DFT results

Within r2SCAN, for the best-conducting or the mean polarisation, Ta5Se8 in P-3m1 (remark: above a zero of ε1 at 2.49 eV that is too damped to count) is found to have an energy of the lowest plasmon for the best-conducting or the mean polarisation of 21.80 eV.